{"formula": "PbGeS₂", "sg": "P2₁/c", "xc": "r²SCAN+rVV10", "net magnetic moment μ [μB/atom]": 0.00}
{"formula": "NbVB2C", "sg": "R3m", "xc": "r²SCAN", "net magnetic moment μ [μB/atom]": 0.00}
{"formula": "Cu₂MgGeO₄", "sg": "P2/m", "xc": "PBEsol", "net magnetic moment μ [μB/atom]": 0.00}
{"formula": "ScIr₃Si₇", "sg": "R3̄c", "xc": "r²SCAN", "net magnetic moment μ [μB/atom]": 0.00}
{"formula": "Be2GeSe4", "sg": "I-4", "xc": "r²SCAN+rVV10", "net magnetic moment μ [μB/atom]": 0.00}
{"formula": "InAlO₃", "sg": "P6₃/mmc", "xc": "r²SCAN+rVV10", "net magnetic moment μ [μB/atom]": 0.00}
{"formula": "lithium oxide (Li₂O)", "sg": "Pn3̄m", "xc": "r²SCAN", "net magnetic moment μ [μB/atom]": 0.00}
{"formula": "SrLa₂Mn₃Sn₃", "sg": "P4/nmm", "xc": "r²SCAN", "net magnetic moment μ [μB/atom]": 0.00}
{"formula": "TiTa4W4Sn", "sg": "R3m", "xc": "r²SCAN", "net magnetic moment μ [μB/atom]": 0.00}
{"formula": "Ca₇Si₁₆O₃₉", "sg": "R3", "xc": "r²SCAN", "net magnetic moment μ [μB/atom]": 0.00}
{"formula": "Li8Ag4BiSb3", "sg": "P-43m", "xc": "r²SCAN", "net magnetic moment μ [μB/atom]": 0.00}
{"formula": "BaLuAgTe₃", "sg": "Cmcm", "xc": "r²SCAN", "net magnetic moment μ [μB/atom]": 0.00}
{"formula": "CsMg₂BiSe", "sg": "Cmcm", "xc": "r²SCAN+rVV10", "net magnetic moment μ [μB/atom]": 0.00}
{"formula": "KNaAl₂Sb₈", "sg": "P2₁/m", "xc": "r²SCAN+rVV10", "net magnetic moment μ [μB/atom]": 0.00}
{"formula": "(NO)(SO3F)", "sg": "P1", "xc": "rev-vdW-DF2", "net magnetic moment μ [μB/atom]": 0.00}
{"formula": "NaLiC₁₂", "sg": "P6/mmm", "xc": "r²SCAN", "net magnetic moment μ [μB/atom]": 0.00}
{"formula": "Zr₂SiAsSe₂", "sg": "P4̄m2", "xc": "rev-vdW-DF2", "net magnetic moment μ [μB/atom]": 0.00}
{"formula": "Ga₂SbAs", "sg": "Pmn2₁", "xc": "r²SCAN+rVV10", "net magnetic moment μ [μB/atom]": 0.00}
{"formula": "GeBrCl", "sg": "P3m1", "xc": "r²SCAN", "net magnetic moment μ [μB/atom]": 0.00}
{"formula": "HgTi₂O₅", "sg": "P1̄", "xc": "r²SCANh", "net magnetic moment μ [μB/atom]": 0.00}
{"formula": "TaMoN", "sg": "P4/nmm", "xc": "PBEsol", "net magnetic moment μ [μB/atom]": 0.00}
{"formula": "Lu2ZnS4", "sg": "R-3m", "xc": "r²SCAN", "net magnetic moment μ [μB/atom]": 0.00}
{"formula": "yttrium oxytungstate (Y₂WO₆)", "sg": "P2/c", "xc": "r²SCANh", "net magnetic moment μ [μB/atom]": 0.00}
{"formula": "RuPt₂", "sg": "P6₃/mmc", "xc": "r²SCAN", "net magnetic moment μ [μB/atom]": 0.00}